First-principles data

Q: What does r²SCAN+SOC give for Si substituting for In in La3InO [R-3m] (1 in 7)?
A: The D(E) averaged from about 0.4 eV below to about 0.4 eV above E_F is 0.711 states/eV per atom.

Task: estimate the DFT (PBEsol) result for a (111)-oriented surface of C1 Ga2 Ti6 [Fm-3m, no. 225] (14.0 Å film) (remark: doubtful).
Answer: spin polarisation near the Fermi level 7.52 %

Q: What does HSE06 hybrid DFT give for a (10-10) film of CaLa2Te3 (about 12 Å thick ({211} on the underlying cubic axes))?
A: The D(E) averaged from about 0.2 eV below to about 0.2 eV above E_F is 0.588 states/eV per atom.

Q: What does SG4 give for a (010)-oriented surface of cobalt phosphosulfide [P21/c, no. 14] (8.0 Å film)?
A: The workfunction is 4.84 eV.